crystal	space group	system	theory	remark	result
Sn₃InAg₄Ba₂	P4̄m2	In_Ba (q = 0), 30 atoms per supercell, pure elements as reference	optB88-vdW	doubtful: it includes the strain energy of another functional's geometry	energy of formation 2.6 eV
Zn₂HgMg₂Se₅ (112̄0) surface	R3m	d_slab = 8.3 Å	DFT-PBEsol	-	E_vac − E_VBM 5.8 eV